First-principles data

Compound	Symmetry	Theory	Calculated band gap [eV]
TaMoPt₄	#47	HSE06	0.00